Computed values

LAK on r2SCAN geometries gives a Ga atom (bonded to 4 O; 3.46 Å from the defect) at an O vacancy (charge +2; the missing O was bonded to 2 In and 1 Zn; nearest metals In at 2.2 Å, Zn at 2.5 Å, Ga at 2.9 Å, In at 3.4 Å and Zn at 3.5 Å) in a-InGaZnO4 model prepared by cooling at 3 K/ps (remark: such values missed their lab check; a learned potential made the glass) a quadrupole coupling C_Q of ⁷¹Ga of -17.4 MHz.